At the r2SCAN+rVV10 level, Br8 Cd3 Sn1 in R-3m, no. 166 shows a hole mass (in the ab plane) of 1.4 m_e and a hole mass (along c) of 2.9 m_e.